Computed values

PBE+D3(BJ) gives ordered Mo₀.₇₅W₀.₂₅S₂ (space group Imm2) (under biaxial strain of +0.5% in the (010) plane) a unit-cell parameter a of 3.166 Å, a length of lattice vector b of 24.12 Å, a cell length c of 5.483 Å, a density ρ of 5.775 g/cm^3, a mean nearest-neighbour distance of 2.403 Å and a shortest Mo–X distance (X in the first shell) of 2.402 Å.
HSE06@PBE gives ZrSn₃O₈ (space group P2) a computed direct gap Eg,dir of 4.157 eV.
PBEsol predicts that rock-salt strontium monoxide has a VRH Poisson's ratio of 0.238, a longitudinal wave velocity of the polycrystalline aggregate of 5.834 km s⁻¹, a polycrystalline transverse sound velocity of 3.420 km s⁻¹ and an elastic Debye temperature θD of 439.7 K. Experimentally, SrO (Fm-3m) has a Poisson's ratio of 0.212 (300 K, Hill average of single-crystal elastic constants), a longitudinal speed of sound of 5.77 km/s (rock salt, polycrystal), a transverse speed of sound of 3.435 km/s (rock salt, single crystal, 298 K, Hill average from single-crystal constants, ultrasonic pulse) and a Debye temperature of 438.1 K (rock salt, 298 K, from elastic constants, Hill average of single-crystal elastic constants, ultrasonic pulse).
PET-OMAD-S (machine-learned potential) predicts that InCuSc2O4 (space group P-6m2) has a minimum optical phonon frequency ω_min at the Γ point (imaginary modes negative) of 57.46 cm⁻¹.
r2SCAN predicts that SbNbF₈ (space group C2/m) (remark: doubtful: it includes the strain energy of another functional's geometry) has a formation enthalpy of -2.76 eV per atom.
PET-OMat-S (machine-learned potential) gives a sheet of VSSe a formation enthalpy of -0.79 eV per atom.
MS2 gives Co₂NCl (space group P3m1) a net spin moment of 0.83 μB per atom.
MACE-MPA-0 (machine-learned potential) gives ordered InP₀.₈As₀.₂ (space group R3m) (under biaxial strain of -1.5% in the (0001) plane) a volume of 26.7 Å3/atom.
LDA gives a sheet of GaS a computed bandgap energy of 2.50 eV.
PBEsol predicts that Pt4SiGe3 (space group Pm) has a near-Fermi-level density of states (DOS, window half-width ≈ 0.2 eV) of 0.241 states/eV per atom.
rev-vdW-DF2 gives Ge3Ta5C5Sn3 (space group P3m1) (at 8 GPa) a near-Fermi-level density of states (DOS, window half-width ≈ 0.4 eV) of 0.516 states/eV per atom.
rev-vdW-DF2 predicts that diyttrium triselenide (space group Pnma) has a hole eff. mass (directional harmonic avg.) of 0.473 m_e.